Computed values

## chlorine adatom layer on the CoSi(100) surface exposing both cobalt and silicon, lateral cell area: 1.17 nm²
optB88-vdW//rev-vdW-DF2 results
remark: not checked against measurements; the surface itself rearranges; at best metastable in rev-vdW-DF2; lies above a mixture of thinner and denser layers in rev-vdW-DF2; may be far too high, as forms that rebuild the surface were set aside
mean formation energy per adsorbate (11.9 per nm², against Cl2(g)): -1.26 eV

## OH-covered Si-terminated (10-11) surface of hexagonal MoSi2, lateral cell area: 1.07 nm²
rev-vdW-DF2 results
remark: not checked against measurements; the surface itself rearranges; a forced packing, past saturation
mean formation energy per adsorbate (17.8 per nm², against H2O(g) and H2(g)): -0.72 eV

## acetylacetonate adsorbed on Rh(211), 1.07 nm² cell, acac: acetylacetonate
optB88-vdW//rev-vdW-DF2 results
remark: not checked against measurements; a forced packing, past saturation
mean formation energy per adsorbate (5.6 per nm², against CH4(g), H2O(g) and H2(g)): 5.53 eV

## an adlayer of NH2 on Ni/Si-terminated NiSi(010) (axes b < a < c), 1.16 nm² cell
rev-vdW-DF2 results
remark: not checked against measurements
mean formation energy per adsorbate (0.9 per nm², against NH3(g) and H2(g)): -0.97 eV
mean formation energy per adsorbate (3.5 per nm², against NH3(g) and H2(g)): -0.95 eV
mean formation energy per adsorbate (5.2 per nm², against NH3(g) and H2(g)): -0.90 eV
mean formation energy per adsorbate (6.9 per nm², against NH3(g) and H2(g)): -0.83 eV
mean formation energy per adsorbate (7.8 per nm², against NH3(g) and H2(g)): -0.72 eV

## CHC-covered Al/Co-terminated CoAl(110), lateral cell area: 0.91 nm²
r²SCAN+rVV10//rev-vdW-DF2 results
remark: not checked against measurements; at best metastable in rev-vdW-DF2; the slab's lower magnetic state isn't used
mean formation energy per adsorbate (9.9 per nm², against CH4(g) and H2(g)): 3.74 eV

## layer of Co adatoms on the Si-terminated (111) surface of CoSi2, lateral cell area: 1.12 nm²
rev-vdW-DF2 results
remark: not checked against measurements; lies above a mixture of thinner and denser layers in rev-vdW-DF2
mean formation energy per adsorbate (10.8 per nm², against Co(s)): 0.24 eV

## BH on Mo(111), lateral cell area: 1.2 nm²
r²SCAN+rVV10//rev-vdW-DF2 results
remark: lies above a mixture of thinner and denser layers in rev-vdW-DF2
mean formation energy per adsorbate (2.5 per nm², against BH3(g) and H2(g)): -2.29 eV

## an adlayer of OH on Si/Ti-terminated Ti5Si3(0001), 1.44 nm² cell
r²SCAN+rVV10//rev-vdW-DF2 results
remark: not checked against measurements; run without spin, with rev-vdW-DF2's change with spin added
mean formation energy per adsorbate (2.1 per nm², against H2O(g) and H2(g)): -2.47 eV
mean formation energy per adsorbate (4.2 per nm², against H2O(g) and H2(g)): -1.89 eV
mean formation energy per adsorbate (6.3 per nm², against H2O(g) and H2(g)): -1.60 eV